Computed values

At the r²SCAN level, tetragonal SrCaMg₂ [P4/mmm] shows an optical reflectivity R at 450 nm of 60 %, an optical reflectivity R at 550 nm of 59 %, an optical reflectivity R at 633 nm of 58 % and an optical reflectivity R at 650 nm of 58 %.
At the r²SCAN level, Au3GaSb [P21/m] shows an optical reflectivity R at 450 nm of 59 %, an optical reflectivity R at 550 nm of 62 %, an optical reflectivity R at 633 nm of 64 % and an optical reflectivity R at 650 nm of 65 %.
According to r²SCAN, rhombohedral BaNiIr₂ [R3̄m] has an optical reflectivity R at 450 nm of 55 %, an optical reflectivity R at 550 nm of 56 %, an optical reflectivity R at 633 nm of 57 % and an optical reflectivity R at 650 nm of 59 %.
According to r²SCAN, hexagonal Sr₃AuIn₃Ge₂ [P6̄2m] has an optical reflectivity R at 450 nm of 55 %, an optical reflectivity R at 550 nm of 60 %, an optical reflectivity R at 633 nm of 63 % and an optical reflectivity R at 650 nm of 62 %.
According to r²SCAN, Ba2Pd5Ge4 [Cmce] has an optical reflectivity R at 450 nm of 39 %, an optical reflectivity R at 550 nm of 43 %, an optical reflectivity R at 633 nm of 48 % and an optical reflectivity R at 650 nm of 49 %.
According to r²SCAN, monoclinic Y₃Rh₂Ga₄ [C2/m] has an optical reflectivity R at 450 nm of 48 %, an optical reflectivity R at 550 nm of 53 %, an optical reflectivity R at 633 nm of 59 % and an optical reflectivity R at 650 nm of 60 %.
According to r²SCAN, tetragonal Ca₆AuIn₂ [P4₂/mnm] has an optical reflectivity R at 450 nm of 65 %, an optical reflectivity R at 550 nm of 67 %, an optical reflectivity R at 633 nm of 67 % and an optical reflectivity R at 650 nm of 68 %.
At the r²SCAN level, Sr2Pt6GeSi [C2/m] shows an optical reflectivity R at 450 nm of 51 %, an optical reflectivity R at 550 nm of 52 %, an optical reflectivity R at 633 nm of 55 % and an optical reflectivity R at 650 nm of 55 %.